Computed values

| crystal | space group | system | functional | remark | result |
|---|---|---|---|---|---|
| MnSc2Mg2S6 | - | film with its surfaces parallel to the (110) planes, approximately 10 Å thick, indexed in the ordered unit cell, with Se on the outermost S sites | HISS | - | calculated band gap 2.78 eV |
| InHgTlBr5Cl | P1, No. 1 | - | DFT (LDA) | doubtful: it relaxed to a cell whose proportions differ from the given one's by over 8% | calculated band gap 2.08 eV |
| ordered Cd0.875Hg0.125S0.875Se0.125 | R3m, No. 160 | neutral S vacancy (V_S) (site 3 of 7), 48-atom host supercell, chemical potentials taken from the elemental phases | MS1 | doubtful: it includes the strain energy of another functional's geometry | formation energy 2.59 eV |
| ordered CsLaS0.5Se1.5 | P3m1, No. 156 | - | PET-OMat-S (machine-learned potential) | - | elastic constant C44 15.98 GPa; Poisson's ratio (Hill average) 0.267 |